DFT results

Pd10CdNi (#12); DFT (r2SCAN); bulk modulus K 171 GPa
PtCu5 (P4/mmm); DFT-PBEsol; bulk modulus K 172 GPa
Sc2NiAl4Ge2 (I4/mmm); PET-OMat-S (machine-learned potential); bulk modulus K 91 GPa
BaSrPdAg (#5); DFT-PBEsol; bulk modulus K 33 GPa
TaS2 (#166); r2SCAN+D3(BJ); bulk modulus K 48 GPa
Na2ZnSnS4 (#121); DFT-PBEsol; bulk modulus K 40 GPa
Mg2AuSn (#123); DFT-PBEsol; bulk modulus K 59 GPa
Co6PdPt3Ni6 (#42); EAM (force field); bulk modulus K 194 GPa